Calculated properties

Formula, Symmetry, Functional, Remark, Volume per atom [A^3/atom]
RbKCuAs, #40, DFT-r2SCAN, -, 29.5
Sr₃Cu₂Ge₃, #63, DFT-PBEsol, -, 23.8
Ni₂AuZn, #123, HISS, doubtful: the cell isn't fully relaxed, 14.0
Sc2Pd5PtSi, Cm, DFT-r2SCAN, -, 16.5
Ta₃Cu₂Al₃, #156, PET-OMAD-S (machine-learned potential), -, 16.3
RhPt₅, #123, DFT-PBEsol, -, 14.8
Ta₂Rh, #140, PET-OMAD-S (machine-learned potential), -, 16.6
TlMnCl₃, #62, DFT-r2SCAN, -, 25.3
ZnCd₄S₂Te₃, #8, PET-OMat-S (machine-learned potential), -, 30.7
Cr₃W₃B₈, #2, MACE-MPA-0 (machine-learned potential), -, 8.9
Heusler TiRu₂Sn, #225, DFT-PBEsol, -, 15.1
BeHg₃S₄, #215, MACE-MPA-0 (machine-learned potential), -, 23.1